Simulation summary

* rutile stannic oxide in P4_2/mnm, #136, Sn-site In next to O-site F, charge +1, spin 1/2, about Cs symmetry, nucleus: Sn with 5 O at 2.00 to 2.06 Å and 1 F at 2.17 Å, 3.91 Å from the atom with the most spin: PBEsol on HSE06 geometries (remark: the isotropic part lacks core polarization) isotropic ¹¹⁹Sn hyperfine coupling a 18.1 MHz, axial ¹¹⁹Sn hyperfine coupling b (A∥ = a + 2b) -0.14 MHz